Calculated properties

formula, symmetry, theory, result
MnRhPt2, Cmmm, r2SCAN, field gradient's asymmetry (Rh) 0.41
FeRuIr2, I4/mmm, r2SCAN, field gradient's asymmetry (Fe) 0.14; field gradient Vzz (Ru) -0.63 ×10²¹ V/m²; field gradient's asymmetry (Ru) 0.46; quadrupole coupling size (Ru) 7.05 MHz; highest NQR line (Ru) 2.04 MHz
Y2CoPt, Pmc21, r2SCAN, field gradient's asymmetry (Co) 0.03; field gradient Vzz (Pt) 21.9 ×10²¹ V/m²; field gradient's asymmetry (Pt) 0.54
VCoPt3, C2/c, r2SCAN, field gradient's asymmetry (V) 0.13
BaCaAu2P2, P-3m1, r2SCAN, field gradient's asymmetry (Au) 0.00; quadrupole coupling size (Au) 704 MHz; highest NQR line (Au) 352 MHz
Co2RhIr9, P4/mmm, r2SCAN, field gradient's asymmetry (Co) 0.00
VWIr3, P-1, r2SCAN, field gradient's asymmetry (W) 0.61
MgRhOsO6, P42nm, r2SCAN, field gradient's asymmetry (Rh) 0.50
VAu8Al2, Cm, r2SCAN, field gradient's asymmetry (V) 0.27
La3Mg3Ir2Pd, P-62m, r2SCAN, field gradient's asymmetry (La) 0.65
BiRhIrO6, P42nm, r2SCAN, field gradient's asymmetry (Bi) 0.47; field gradient's asymmetry (Rh) 0.24
Sc2CoAu, P4/mmm, r2SCAN, field gradient's asymmetry (Sc) 0.44
CoNi2Ir, Pmm2, r2SCAN, field gradient's asymmetry (Co) 0.68; field gradient Vzz (Ir) -8.42 ×10²¹ V/m²; field gradient's asymmetry (Ir) 0.40
LaAu2As2, Cmcm, r2SCAN, field gradient's asymmetry (La) 0.03
Ca3Au3Si, C2/m, r2SCAN, field gradient's asymmetry (Si) 0.10
CoPtGe, P21/m, r2SCAN, field gradient's asymmetry (Co) 0.25; field gradient Vzz (Pt) -16.6 ×10²¹ V/m²; field gradient's asymmetry (Pt) 0.04
AgAu4Ga2, C2/m, r2SCAN, field gradient's asymmetry (Ag) 0.24; field gradient Vzz (Au) -13.8 ×10²¹ V/m²; field gradient's asymmetry (Au) 0.38; quadrupole coupling size (Au) 183 MHz; highest NQR line (Au) 93.7 MHz
MgZr5Ir6, Immm, r2SCAN, field gradient's asymmetry (Mg) 0.11
VMoAu, C2/m, r2SCAN, field gradient's asymmetry (Mo) 0.53
FeRu4Ir4, I4/mmm, r2SCAN, field gradient's asymmetry (Ru) 0.10
La4Au, I4/m, r2SCAN, field gradient's asymmetry (La) 0.25; field gradient Vzz (Au) 8.30 ×10²¹ V/m²; field gradient's asymmetry (Au) 0.00
KHgRuCl6, P312, r2SCAN+rVV10, field gradient's asymmetry (K) 0.00; field gradient Vzz (Hg) 9.15 ×10²¹ V/m²; field gradient's asymmetry (Hg) 0.00
La3Ir2CuIn3, P-62m, r2SCAN, field gradient's asymmetry (La) 0.21; field gradient Vzz (Ir) 30.6 ×10²¹ V/m²; field gradient's asymmetry (Ir) 0.00
TiRhAu, Cmcm, r2SCAN, field gradient's asymmetry (Ti) 0.38